When Pb4CGe3 [P-4m2] (+3% biaxial strain in the (001) plane) is calculated with MACE-MPA-0 (machine-learned potential) (remark: without LO-TO splitting), the top zone-centre optical mode is 331 cm-1.